Simulation summary

Compound, Space group, Functional, Result
NiCo₂Fe₂, R3m, r²SCAN, density of states within about 0.2 eV of the Fermi level 0.774 states/eV per atom; spin polarisation near the Fermi level -66.29 %; largest spin moment on one atom 2.824 μB
Au4CuIn2Sn, Pmm2, LDA (VWN), density of states within about 0.2 eV of the Fermi level 0.344 states/eV per atom